First-principles data

formula, space group, method, mean electron effective mass [electron masses]
Ba3GeS5, P-43m, PBEsol+D3, 0.66